Computed values

| formula | symmetry | method | remark | top zone-centre optical mode [cm^-1] |
|---|---|---|---|---|
| TiCr5 | C2/m | PBEsol | without LO-TO splitting | 361 |